Calculations on an interstitial As atom in rutile GeO₂ (P4₂/mnm, no. 136) with DD-RSH-CAM + a hydrogenic model with r2SCAN's band mass (remark: a lower state may be missing; the host's gap may be too wide; this method missed its lab check) yield a transition level above valence band (+1/0) of 5.21 eV and a transition level below conduction band (+1/0) of 0.02 eV.
With r2SCAN+rVV10, we obtain for Hf adatom on free-standing monolayer 2H-MoSe₂ (remark: the same atoms are lower as another defect; such values missed their lab check) a transition level above valence band (+1/0) of 0.84 eV, a transition level below conduction band (+1/0) of 0.73 eV, a transition level relative to the vacuum level (+1/0) of -4.74 eV, a transition level above valence band (0/-1) of 1.60 eV, a transition level below conduction band (0/-1) of -0.03 eV and a transition level relative to the vacuum level (0/-1) of -3.98 eV.
With DD-RSH-CAM, we obtain for a Ni atom occupying an Al lattice site in YAG (Al₅O₁₂Y₃) (Ia-3d, no. 230) (lattice site of multiplicity 16 and Wyckoff letter a, bonded to 6 O, bond lengths averaging 1.92 Å) (remark: less sure for a partly filled d or f shell; a charge may not be stable; the carriers may be the host's own; the host's gap may be too wide; this method missed its lab check) a transition level above valence band (-1/-2) of 7.90 eV and a transition level below conduction band (-1/-2) of 0.18 eV.
With r2SCAN+rVV10, we obtain for Cd-for-Ga substitution in a freestanding monolayer of GaS (remark: such values missed their lab check) a transition level above valence band (+1/0) of 0.15 eV, a transition level below conduction band (+1/0) of 2.65 eV, a transition level relative to the vacuum level (+1/0) of -6.34 eV, a transition level above valence band (0/-1) of 0.95 eV, a transition level below conduction band (0/-1) of 1.86 eV and a transition level relative to the vacuum level (0/-1) of -5.54 eV.
Calculations on a N atom occupying a P lattice site complexed with an interstitial H atom in zincblende GaP (F-43m, no. 216) (ground-state configuration in each charge state) with DD-r2SCAN (remark: not checked against measurements) yield a transition level above valence band (+1/0) of 1.27 eV, a pressure coefficient of the transition level's height above the valence band (+1/0) of -11 meV/GPa and a pressure coefficient of the transition level's depth below the conduction band (+1/0) of -7 meV/GPa.
Calculations on Mn on Zn's site in wurtzite ZnO (P63mc) (in its lowest form at each charge) with HSE06 (remark: not checked against measurements) yield a transition level above valence band (+1/0) of 1.10 eV, a pressure coefficient of the transition level's height above the valence band (+1/0) of 5 meV/GPa and a pressure coefficient of the transition level's depth below the conduction band (+1/0) of 12 meV/GPa.
Calculations on N on Se's site in free-standing monolayer 1T-SnSe2 with HSE06 (remark: the defect holds the carrier little better than the perfect sheet does; such values missed their lab check) yield a transition level above valence band (+2/+1) of -0.38 eV, a transition level below conduction band (+2/+1) of 1.91 eV and a transition level relative to the vacuum level (+2/+1) of -6.96 eV.
With HSE06, we obtain for a missing O atom in monoclinic HfO₂ (oxygen site having 4 hafnium neighbours, mean distance 2.20 Å, excess of spin-up over spin-down worth 1 μB at charge +1 and 0 μB at charge 0, charge +1 relaxed to a metastable form) a transition level above valence band (+1/0) of 3.67 eV and a transition level below conduction band (+1/0) of 2.04 eV.
With dielectric-dependent range-separated hybrid r2SCAN, we obtain for S_Pt in free-standing monolayer 1T-PtS₂ (remark: such values missed their lab check) a transition level above valence band (+2/+1) of -0.13 eV, a transition level below conduction band (+2/+1) of 3.29 eV, a transition level relative to the vacuum level (+2/+1) of -7.39 eV, a transition level above valence band (+1/0) of 1.09 eV, a transition level below conduction band (+1/0) of 2.07 eV and a transition level relative to the vacuum level (+1/0) of -6.17 eV.
With HSE06, we obtain for freestanding monolayer h-BN with Sb substituted at the B site (remark: a charge is only barely stable; such values missed their lab check) a transition level above valence band (0/-1) of 5.58 eV and a transition level relative to the vacuum level (0/-1) of -0.99 eV.
Calculations on a vacancy on an inner site of N in free-standing monolayer WSi2N4 with r2SCAN+rVV10+SOC (remark: such values missed their lab check) yield a transition level above valence band (-1/-2) of 2.61 eV, a transition level below conduction band (-1/-2) of -0.38 eV and a transition level relative to the vacuum level (-1/-2) of -2.61 eV.
Calculations on Co on Zr's site in HfZrO4 (Cmmm) with r2SCAN with HSE06 band edges (remark: less sure for a partly filled d or f shell; the host's gap may be too narrow; this method missed its lab check) yield a transition level above valence band (0/-1) of 1.37 eV, a transition level below conduction band (0/-1) of 3.93 eV, a transition level above valence band (-1/-2) of 2.08 eV and a transition level below conduction band (-1/-2) of 3.22 eV.
Calculations on an interstitial Na atom in rutile O₂Sn with r2SCAN with HSE06 band edges + a hydrogenic model with r2SCAN's band mass (remark: a lower state may be missing; the host's gap may be too narrow) yield a transition level above valence band (+1/0) of 2.83 eV and a transition level below conduction band (+1/0) of 0.02 eV.
Calculations on a Ge atom occupying an Y lattice site in cubic O₃Y₂ (Ia-3, no. 206) (ground-state configuration in each charge state) with r²SCAN (remark: its two charges lie on unlike sites or axes; not checked against measurements) yield a transition level above valence band (+1/-1) of 2.91 eV, a pressure coefficient of the transition level's height above the valence band (+1/-1) of 49 meV/GPa and a pressure coefficient of the transition level's depth below the conduction band (+1/-1) of -22 meV/GPa.
Calculations on Pd on Al's site in alpha-Al2O3 (R-3c) with r2SCAN with HSE06 band edges (remark: less sure for a partly filled d or f shell; the host's gap may be too narrow) yield a transition level above valence band (+1/0) of 3.21 eV, a transition level below conduction band (+1/0) of 4.90 eV, a transition level above valence band (0/-1) of 3.91 eV, a transition level below conduction band (0/-1) of 4.20 eV, a transition level above valence band (-1/-2) of 6.04 eV and a transition level below conduction band (-1/-2) of 2.07 eV.
Calculations on a Te atom occupying an O lattice site in monoclinic O₂Zr (P2₁/c, no. 14) (ground-state configuration in each charge state) with r²SCAN (remark: not checked against measurements) yield a transition level above valence band (0/-1) of 4.08 eV, a pressure coefficient of the transition level's height above the valence band (0/-1) of 16 meV/GPa and a pressure coefficient of the transition level's depth below the conduction band (0/-1) of -16 meV/GPa.